alpha-quartz SiO2 (space group P3221), B on Si's site next to P on Si's site, charge +1, spin 1/2, about C1 symmetry, nucleus: O with 2 Si at 1.61 to 1.62 Å, 4.47 Å from the atom with the most spin
functional: r²SCAN on HSE06 geometries
¹⁷O NQCC: -5.05 MHz
spin density integrated over the atom's Voronoi cell: 0.030 electrons

monoclinic HfO2 (space group P21/c), Fe on Hf's site, charge +1, spin 5/2, about C1 symmetry, nucleus: O with 1 Fe at 2.05 Å and 3 Hf at 2.10 to 2.22 Å, 2.05 Å from the atom with the most spin
functional: r²SCAN on HSE06 geometries
¹⁷O NQCC: -1.82 MHz
spin density integrated over the atom's Voronoi cell: 0.128 electrons

ordered Hf0.5Zr0.5O2 (space group Pc, no. 7), Si substitutional on Hf, polar orthorhombic phase, Hf and Zr in alternate (001) planes, charge -1, spin 1/2, about C1 symmetry, nucleus: O with 1 Si at 1.67 Å, 1 Hf at 2.17 Å and 1 Zr at 2.24 Å, 1.67 Å from the atom with the most spin
functional: HSE06 hybrid DFT
remark: the sign means little, as η is near 1
¹⁷O NQCC: -3.15 MHz
asymmetry parameter of the electric-field-gradient (EFG) tensor: 0.99

anatase TiO2 (space group I41/amd), Mg on Ti's site, charge -1, spin 1/2, about C2v symmetry, nucleus: O with 2 Ti at 2.07 Å and 1 Mg at 2.18 Å, with the most spin
functional: r²SCAN on HSE06 geometries
remark: this charge is never the stable one
¹⁷O NQCC: -13.8 MHz
spin density integrated over the atom's Voronoi cell: 0.838 electrons